DFT results

Formula & Symmetry & Theory & Remark & Formation energy [eV atom⁻¹] \\
\hline
BaCaScTiO6 & F-43m & GGA-PBEsol & - & -3.02 \\
Mg5Se4Te & I4/mmm & GGA-PBEsol & - & -1.15 \\
monoclinic FeCoPd4Pt10 & No. 12 & r²SCAN & - & -0.07 \\
triclinic MgMn2NbO6 & No. 1 & optPBE-vdW & - & -2.42 \\
rhombohedral Rh3Tl4 & No. 166 & PET-OMat-S (machine-learned potential) & - & 0.11 \\
rhombohedral CoAgBi6 & No. 148 & HSE & - & 0.23 \\
rhombohedral Cu6Pb & No. 166 & BEEF-vdW & - & 0.15 \\
hexagonal HfPd2Al & No. 194 & MS-B86bl & doubtful: it includes the strain energy of another functional's geometry & -0.90 \\
tetragonal NaCu2SbS4 & No. 121 & r²SCAN & - & -0.50 \\
tetragonal LaPt2Zn2 & No. 123 & optPBE-vdW & - & -0.84 \\
tetragonal MoRu4Ge3 & No. 139 & PET-OMat-S (machine-learned potential) & - & -0.07 \\
tetragonal Au5CoNi2 & No. 139 & GGA-PBEsol & - & 0.17 \\
orthorhombic Hf3Co2Ni2Si5 & No. 25 & GGA-PBEsol & - & -0.65 \\
SrRuCuZn & R3m & LDA & doubtful: it includes the strain energy of another functional's geometry & 0.12 \\
tetragonal Hf2MoPt & No. 123 & optB88-vdW & - & -0.70 \\
orthorhombic SnGePb8 & No. 44 & revTPSS & - & 0.38 \\